Calculations on tetragonal CuRhMg<sub>4</sub> [No. 97] (shear strain of +2.25% between the [110] and [001] directions) with optB88-vdW yield a density of electronic states g(E) within roughly 0.2 eV on either side of the Fermi level of 0.242 states/eV per atom.
Calculations on tetragonal In<sub>3</sub>N<sub>2</sub>P [No. 119] with DFT (PBEsol) yield a density of electronic states g(E) within roughly 0.2 eV on either side of the Fermi level of 0.141 states/eV per atom.
Calculations on tetragonal TiGe [No. 123] with PET-MAD-S 1.6 (machine-learned potential) yield a min. optical phonon freq. at Γ (imag. as negative) of 172.1 cm-1.
With SG4, we obtain for KRbCu2ZrTe4 [P2] a calculated min. direct gap of 1.266 eV.